DFT results

Compound	Case	Theory	Remark	Adsorption-induced vacuum level shift ΔE_vac (relative to the surface without adsorbate) [eV]
bare hexagonal La2O3(0001)	intact adsorbed hexafluoroacetylacetone (enol), coverage 0.83 per nm²	r²SCAN on r²SCAN+rVV10 geometries	-	0.69
clean wurtzite ZnO(101̄0)	adsorbed product of the step Si2Cl6 → SiCl3* + SiCl3* (SiCl3 = trichlorosilyl), adsorbate coverage of 0.75 per nm²	r²SCAN on r²SCAN+rVV10 geometries	the product may have lower forms	0.23
hydroxylated monoclinic HfO₂(1̄11) surface (2.3 terminal OH/nm², 2.3 bridging OH/nm²)	adsorbed product of the step O-Hf(C5H5)(NMe2)2* + O → O-Hf(C5H5)(NMe2)(NMeCH2)* + OH (earlier: HfCp(NMe2)3 binds at O-H and loses NMe2 as HNMe2), adsorbate coverage of 0.76 per nm²	r²SCAN on r²SCAN+rVV10 geometries	the product may have lower forms	-0.53
silicon (111) surface with one OH bonded to every outermost atom	reacted ZrCl4 (split into Cl3Zr (on O) and Cl (with no bond to the surface)), adsorbate coverage of 0.87 per nm²	r²SCAN on r²SCAN+rVV10 geometries	an idealized termination; other products may be lower	1.48
bare AlN(10-10)	intact adsorbed Mo(CO)6, coverage 1.08 per nm²	r²SCAN on r²SCAN+rVV10 geometries	a bond of the surface opens	1.18
β-Si₃N₄(0001) surface with 6.0 OH and 6.0 NH groups per nm²	intact adsorbed Si2Cl6, adsorbate coverage of 0.67 per nm²	r²SCAN on r²SCAN+rVV10 geometries	the surface is metastable, as it has a lower form; partly dissociated, with a bond stretched by over 18%; a bond of the surface opens	0.31
GaAs(110) (clean surface)	reacted GaEt3 (split into C4H10Ga (on As) and C2H5 (on Ga)), adsorbate coverage of 0.74 per nm²	r²SCAN on r²SCAN+rVV10 geometries	other products may be lower	-0.47
clean Ge(100)-p(2×2) with buckled dimers	intact adsorbed GaMe3, adsorbate coverage of 0.78 per nm²	r²SCAN on r²SCAN+rVV10 geometries	at best metastable, as a reacted form is lower	0.36